Computed values

LAK on r²SCAN geometries run on amorphous 3:2:1 indium-gallium-zinc oxide, O vacancy holding one H (charge 0; with one electron trapped on metals) (remark: not checked against measurements; a learned potential made the glass; such forms are almost never the stable ones; most sites may ionize in a larger cell; some sites have a separate and much higher structure than the next lower charge's) finished: mean overall electron spin resonance rms line width due to In, Ga and H hyperfine structure across 14 sites = 236.1 mT, standard deviation σ of the entire electron paramagnetic resonance spectrum due to indium, gallium and hydrogen hyperfine splittings, smallest of 14 sites = 65.7 mT, largest overall EPR linewidth (standard deviation) from In, Ga and H hyperfine interactions across 14 sites = 544.7 mT, 1σ variation in the total rms hyperfine broadening of the ESR spectrum by In, Ga and H nuclei over 14 sites = 155.6 mT
LAK on r²SCAN geometries run on amorphous Ga-Zn-O with Ga:Zn = 1:1, O vacancy holding one H (charge 0; as H on metal; the missing O was bonded to 2 Ga and 2 Zn; nearest metals Zn at 1.8 Å, Ga at 2.1 Å, Zn at 2.6 Å, Ga at 2.8 Å and Zn at 3.1 Å) (remark: not checked against measurements; a learned potential made the glass; it may ionize in a larger cell; this form is never the stable one in HSE06) finished: square root of the second central moment of the full EPR spectrum due to In, Ga and H hyperfine interactions = 107.0 mT, residual In, Ga and H hyperfine-induced ESR width without the dominant nucleus (SD of the full spectrum about its centre) = 5.7 mT, participation ratio P of the spin distribution (~160-atom cell, whole cell = 1) = 0.040